Simulation summary

GeB3 (Imma, orthorhombic) | DFT (r2SCAN) | static dielectric constant: 11.8
BaSrO2 (R-3m) | DFT (r2SCAN) | static dielectric constant: 28.7
Ga2CrMoO6 (C2/c) | r2SCAN+U and HSE06 | static dielectric constant: 9.1
Sr2Mn(OH)6 (P2_1/c, monoclinic) | r2SCAN+U and HSE06 | static dielectric constant: 13.6
Pb(AsF6)F (P-1, triclinic) | r2SCAN and r2SCAN+rVV10 | static dielectric constant: 16.6
Rb2LiFeF6 (Fm-3m) | r2SCAN+U and HSE06 | static dielectric constant: 9.8
magnesium zinc nitride MgZn2N2 (P-3m1, trigonal) | DFT (r2SCAN) | static dielectric constant: 31.5
monazite-type strontium selenate | DFT (r2SCAN) | static dielectric constant: 8.2
ScCrO3 (Pnma) | r2SCAN+U and HSE06 | static dielectric constant: 19.3
double perovskite Sr2NdTaO6 | DFT (r2SCAN) | static dielectric constant: 30.1; vs experimental value: Sr(Nd0.5Ta0.5)O3 (alloy, P21/c): static permittivity = 27.1 (ceramic, at 8.3 GHz)
low-temperature orthorhombic La2NiO4 | PBEsol+U | static dielectric constant: 35.0
Ni2Si(P2O7)2 (C2/c, monoclinic) | r2SCAN+U and HSE06 | static dielectric constant: 5.6